Computed values

Within PET-OMAD-S (machine-learned potential), MgCd5S2Se4 (space group Cm) is found to have an incompressibility of 53 GPa.
Hf2IrCo2 (space group P4/mbm) was studied in PET-OMat-S (machine-learned potential), where its incompressibility equals 184 GPa.
Within PBEsol, BaSrNi2Pb6 (space group Amm2) is found to have an incompressibility of 54 GPa.
Cd5STe3Se (space group Cm) was studied in PET-MAD-S 1.6 (machine-learned potential), where its incompressibility equals 49 GPa.
Within PET-OMat-S (machine-learned potential), Sc4PdAg3 (space group P4/mmm) is found to have an incompressibility of 84 GPa.
ScSe5 (space group Cmcm) was studied in rVV10, where its incompressibility equals 28 GPa.
Sr4BiTe2Br (space group I4/mmm) was studied in PBEsol, where its incompressibility equals 31 GPa.
Within MACE-MPA-0 (machine-learned potential), Mg2AgAlSe4 (space group I-42m) is found to have an incompressibility of 48 GPa.